crystal  theory  remark  migration barrier in the easiest direction minus the bulk's, plus the segregation energy [eV]
diffusion of the pair of substitutional Sn and a vacancy on Si sites along the (114)[1-10] symmetric tilt grain boundary in C11b MoSi2  DFT-r2SCAN  not checked against measurements; may be too low, as the bulk's cell is small  -1.58